First-principles data

Task: estimate the vdW-DF3-opt2 result for Ge4 S5 Tl2 (space group P2<sub>1</sub>/c).
Answer: density 5.63 g/cm³

Task: estimate the r2SCAN meta-GGA result for As1 C3 Nb2 Zr2 (space group P6<sub>3</sub>/mmc).
Answer: shear modulus 141 GPa and Young's modulus 349 GPa

Task: estimate the r2SCAN+DMFT at 600 K with a fixed double counting, paramagnetic result for Co12 In1 N3 Zn3 (space group R-3m) (double counting: fixed, kelvin: 600).
Answer: paramagnet's gap by DMFT 0.0 eV

Q: What does learned potential, on a structure that it relaxed and DFT didn't give for the (001) surface of Au2 Cu1 Ti3 (space group Pmma)?
A: The adsorption energy of OH by a learned potential, on a structure that it relaxed and DFT didn't is -1.95 eV, the adsorption energy of CO by a learned potential, on a structure that it relaxed and DFT didn't is -1.60 eV and the adsorption energy of OH less that of CO by a learned potential, on a structure that it relaxed and DFT didn't is -0.36 eV.

Q: What does r2SCAN meta-GGA give for Sb3 Sn1 Ti4 (space group P6<sub>3</sub>/mmc)?
A: The formation energy is -0.47 eV/atom.

Q: What does r2SCAN+rVV10 give for marcasite-type OsTe<sub>2</sub>?
A: The bulk modulus is 135 GPa.

Task: estimate the r2SCAN+rVV10 result for NaBiSe2 (space group R-3m).
Answer: theoretical band gap 1.45 eV

Task: estimate the the study of a defect in DD-RSH-CAM (with r2SCAN's lattice and size correction) result for the point defect Va<sub>S</sub> in Cs1 Pb1 Rb1 S3 (space group P-1).
Answer: defect's donor level by DD-RSH-CAM, below the conduction-band bottom 2.37 eV and distance of the S vacancy's deepest level from a band edge, by DD-RSH-CAM 1.41 eV

Task: estimate the r2SCAN meta-GGA result for Au1 Cr1 O2 (space group R-3m).
Answer: magnetic moment 0.00 μB/atom

Q: What does r2SCAN+rVV10 give for BeWH<sub>4</sub>CO<sub>4</sub> (space group P6<sub>3</sub>mc)?
A: The bulk modulus is 94 GPa.

Task: estimate the r2SCAN meta-GGA result for Ba3 F48 Hg1 P8 (space group Amm2).
Answer: volume 15.1 Å³/atom

Q: What does r2SCAN meta-GGA give for Heusler MgPd<sub>2</sub>Sb?
A: The formation energy is -0.59 eV/atom.

Q: What does HSE06 hybrid DFT give for Au1 Cl48 Na24 V7 (space group C2/m)?
A: The magnetic moment is 0.03 μB/atom.

Task: estimate the r2SCAN meta-GGA result for B2 C2 Lu1 (space group P4/mbm).
Answer: formation energy -0.48 eV/atom

Q: What does r2SCAN meta-GGA give for the (11-20) surface of gamma2-Mn<sub>5</sub>Al<sub>8</sub> (space group R3m)?
A: The surface energy is 1.36 J/m2.

Task: estimate the r2SCAN meta-GGA result for the (100) surface of Ge1 S2 (space group I-42d).
Answer: ionization potential 6.05 eV